Computed values

Ta3Nb5Au2 [Amm2] (at 2 GPa) was studied in r²SCAN, where its lattice parameter a equals 3.457 Å, its length of lattice vector b equals 4.415 Å, its unit-cell parameter c equals 23.08 Å, its density equals 13.21 g/cc, its mean nearest-neighbour distance equals 2.804 Å and its shortest Nb nearest-neighbour distance equals 2.804 Å.